Computed values

* the reaction SiH2OC(CF3)(CHC(CF3)(O))* → SiHOC(CF3)(CHC(CF3)(O))* + H* on Ir(100): RPBE//rev-vdW-DF2 (remark: not checked against measurements) reaction energy (each species adsorbed separately) -1.27 eV
* O3* → O2* + O* on Rh(211) precovered with 2.8 CH2CHCH2/nm², 1.07 nm² cell: rev-vdW-DF2 (remark: not checked against measurements; an adsorbed state may be short-lived; it may split as it lands; the layer rearranges into a higher form than its reference, and a lower one may exist) reaction energy (each species adsorbed separately) -2.52 eV
* AlFI2(ads) → AlI2(ads) + F(ads) on Al-terminated Ni2Al3(10-11): optB88-vdW//rev-vdW-DF2 (remark: this method puts whole depositions too far uphill) reaction energy (each species adsorbed separately) 0.20 eV
* AlClI3* → AlI3* + Cl* on η2-CuAl(001) (Al/Cu-terminated, axis convention b < c < a): rev-vdW-DF2 (remark: this method puts whole depositions too far uphill) reaction energy (each species adsorbed separately) -0.05 eV